Simulation summary

r2SCAN+rVV10 run on hydroxylated monoclinic HfO2 (001) facet with 7.6 μ-OH groups per nm², C atom (in C5H7O2; bonded to H and 2 C) of reacted acetylacetone (enol) (split into C5H7O2 (on Hf) and H (on O)), surface coverage 0.95 nm⁻² (remark: other products may be lower) finished: bond length C-H = 1.08 Å, shortest bond length C-C = 1.39 Å, longest bond length C-C = 1.41 Å, height above the adsorbate-free surface's top heavy atom = 3.2 Å
binary-encounter-Bethe (BEB) theory on Hartree-Fock orbitals with an ωB97M-V threshold run on gaseous InMe(SiMe3), name: methyl(trimethylsilyl)indium (remark: not checked against measurements) finished: total electron-impact ionization cross section at 8 eV = 0.534 Å², total electron-impact ionization cross section at 10 eV = 1.31 Å², total electron-impact ionization cross section at 12 eV = 2.17 Å², total electron-impact ionization cross section at 15 eV = 4.08 Å², total electron-impact ionization cross section at 20 eV = 8.61 Å², total electron-impact ionization cross section at 30 eV = 14.5 Å²
r2SCAN meta-GGA run on reduced-density amorphous InGaZnO4 (ρ = 4.75 g cm⁻³), In atom (bonded to 5 O at 2.11 to 2.29 Å), defect-free quenched configuration #1 (remark: such values missed their lab check, which had only other elements; a learned potential made the glass; the sign means little, as η is near 1) finished: quadrupole coupling C_Q of ¹¹⁵In = -293 MHz, field-gradient asymmetry η = 0.95
LAK + Boltzmann transport with a constant relaxation time run on AlAu4 in P213, No. 198, crystal structure from r2SCAN (remark: the same calculation in r2SCAN missed its lab check on Hall coefficients for a constant mean free path; the mean Hall coefficient's sign depends on the scattering that is assumed) finished: ordinary weak-field Hall coefficient at 295 K (negative if electron-like) = -3.15 ×10⁻¹⁰ m³/C
scalar-relativistic r2SCAN run on neutral Cr atom interacting with a neutral Os atom in vacuum, minimum-energy electronic state among those found finished: energy of the next electron configuration found above the lowest (1.3 Å apart) = 0.12 eV, energy of the next electron configuration found above the lowest (1.4 Å apart) = 0.35 eV, energy of the next electron configuration found above the lowest (1.5 Å apart) = 0.14 eV, energy of the next electron configuration found above the lowest (1.6 Å apart) = 0.94 eV, energy of the next electron configuration found above the lowest (1.8 Å apart) = 0.34 eV, energy of the next electron configuration found above the lowest (2 Å apart) = 0.24 eV
optB88-vdW//rev-vdW-DF2 run on the reaction Rh(CH2CHCH)* → Rh* + CH2CHCH* on Al/Rh-terminated RhAl(110) (remark: the same calculation in rev-vdW-DF2 missed its lab check) finished: activation barrier from the adsorbed reactant = 0.87 eV
ωB97M-V//ωB97X-D3(BJ) run on gas-phase negative ion formation via e⁻ + ZrH2 → ZrH + H⁻ (remark: not checked against measurements; a ground state's spin is unsure) finished: thermochemical threshold energy at 0 K = 2.29 eV
PBE0-D3(BJ)//ωB97X-D3(BJ) run on the gas-phase dissociative electron attachment e⁻ + SnMe(NH2) → Sn(NH2)⁻ + CH3 (remark: not checked against measurements) finished: thermochemical threshold energy at 0 K = 1.78 eV
RPBE//r2SCAN+rVV10 run on clean copper (111) surface, reaction C2H5O* → C2H5* + O* at a full inhibitor layer of ethanol (bound by EtOH → C2H5O* + ½ H2; 4.7 per nm²), 1.48 nm² surface unit cell (remark: r2SCAN+rVV10 missed its lab check on layers' densities and losses; the products may lie far above their lowest places) finished: reaction energy (to the adsorbed products) = 1.17 eV
RPBE//rev-vdW-DF2 run on reaction Rh(cyclo[CH2CH2CHCHCH2CHCHCH])(acac)* → Rh(acac)* + cyclo[CH2CH2CHCHCH2CHCHCH]* on Rh(211), acac: acetylacetonate (remark: this method puts whole depositions too far uphill) finished: reaction energy (each species adsorbed separately) = -0.22 eV
r2SCAN meta-GGA run on Si-I, H interstitial, defect charge of -1 finished: distance from H to Si (the 8th to 10th nearest Si) = 2.91 Å, stretching force constant between H and Si (the 8th to 10th nearest Si) = 0.1 eV/Å²
HSE06 hybrid DFT run on Ta3N5 in Cmcm, W on Ta's site, on the 8f site with 6 N neighbours at a mean 2.09 Å finished: distance from the W atom to its nearest neighbour, N (charge +1) = 1.82 Å, displacement of the W atom from the lattice site (charge +1) = 0.08 Å, distance from the W atom to its nearest neighbour, N (charge 0) = 1.84 Å, displacement of the W atom from the lattice site (charge 0) = 0.06 Å
B3LYP-D4/C-PCM with no outer waters run on [Co(C2H4O7P2)(H2O)4]²⁻(aq), octahedral, quartet, ligand bound by 2 phosphoryl O, protonated at alcohol O; ligand, in any protonation state: 1-hydroxyethane-1,1-diphosphonate finished: O-H bond length of the most positive H = 0.971 Å, zero-point energy = 481.5 kJ/mol, coordination number of Co = 6
RPBE run on diffusion of C in bulk bcc Mo (remark: the same calculation in r2SCAN missed its lab check) finished: energy of the substitutional C above the most stable state of C there = 1.24 eV, energy of the interstitial C above the most stable state of C there = 0.00 eV
RPBE on r2SCAN geometries run on Si0.5Ge0.5(100)-(2×1), with one Cl on each dimer atom, one impact of a neutral 25 eV Ar atom, incident along the normal, aimed at a point 0.1 Å from the highest atom, which is Cl, on a line that passes 0.10 Å from Cl 2.0 Å above the top and 0.75 Å from Ge at the top, slab at 0 K, at the moment of the greatest force on the projectile (remark: not checked against measurements; one trajectory, not a mean) finished: potential energy (relative to the slab at rest and the projectile far away) = 14.20 eV
r2SCAN ΔSCF on r2SCAN+rVV10 geometries run on (111) surface of iridium with 25% of its fcc hollows occupied by oxygen in a 2×2 superstructure, surface Ir atom (bonded to H and 9 Ir, and to B of the adsorbate; 1.1 Å below the adsorbate-free surface's top heavy atom) beside reacted B2H6 (split into B2H4 (on Ir and O) and 2 × H (on Ir)), surface coverage 0.98 nm⁻² (remark: its lab check passed, but had no case like this; other products may be lower) finished: core-level Ir 4f7/2 binding energy (from the Fermi level, calibrated to one measured line) = 60.50 eV, core-level Ir 4f7/2 binding-energy shift (relative to the substrate's own line) = -0.31 eV, initial-state part of the Ir 4f7/2 shift (relative to the substrate's own line) = -0.51 eV, final-state (screening) part of the Ir 4f7/2 shift (relative to the substrate's own line) = 0.20 eV